Simulation summary

With r²SCAN ΔSCF on r²SCAN+rVV10 geometries, we obtain for a surface Ta atom (bonded to H and 10 Ta; level with the adsorbate-free surface's top heavy atom; one of 2 alike) beside the adsorbed product of the step SiHMe3 → SiMe3* + H* on Ta(110) (clean surface) (0.81 nm⁻² coverage) (remark: its lab check passed, but had no case like this; the product may have lower forms) a Ta 4f7/2 BE (vs. EF, one-point calibration to experiment) of 21.94 eV, an EB(Ta 4f7/2) − EB(substrate Ta 4f7/2) of 0.38 eV, a Ta 4f7/2 BE shift from the substrate line (initial-state part only) of 0.47 eV and a relaxation contribution to the Ta 4f7/2 chemical shift with respect to the substrate peak of -0.09 eV.